First-principles data

Crystal & Space group & System & Functional & Remark & Result \\
\hline
Zr4Se3S & I4mm & - & GFN1-xTB (tight binding) & doubtful: it relaxed to a cell whose proportions differ from the given one's by over 8% & density of states N(E) averaged over approximately EF ± 0.4 eV 3.599 states/eV per atom \\
PtZr2HfTe8 & No. 156 & - & HSE06+D3(BJ) & - & density of states N(E) averaged over approximately EF ± 0.4 eV 0.188 states/eV per atom \\
Ir5VSc2B2 & No. 127 & Ru incorporated on the Ir sublattice (4-fold site), 1 out of 20 & LDA & - & density of states N(E) averaged over approximately EF ± 0.4 eV 0.628 states/eV per atom; DOS spin polarization near EF 6.06 %; largest local magnetic moment (spin contribution) 0.224 μB \\
Nb2AlC MAX phase & P63/mmc & - & vdW-DF3-opt1 & - & density of states N(E) averaged over approximately EF ± 0.4 eV 0.379 states/eV per atom \\
Cu2RhSc & No. 123 & - & HSE06 & - & density of states N(E) averaged over approximately EF ± 0.4 eV 0.164 states/eV per atom \\
Mo2ZrN3 & No. 193 & W incorporated on the Mo sublattice, 1 out of 12 & r²SCAN & - & density of states N(E) averaged over approximately EF ± 0.4 eV 0.448 states/eV per atom \\
BiPdMg2 & No. 123 & neutral Pd vacancy defect, simulation box of 32 atoms & MS1 & - & density of states N(E) averaged over approximately EF ± 0.4 eV 0.347 states/eV per atom \\
Mg14NiSn & P-6m2 & neutral Mg vacancy (next to 10 Mg and 2 Ni), 32-atom cell & HSE06 & - & density of states N(E) averaged over approximately EF ± 0.4 eV 0.310 states/eV per atom \\